Computed values

* Ti2InB2 in P-6m2: r2SCAN+rVV10 total magnetic moment per atom 0.00 μ_B/atom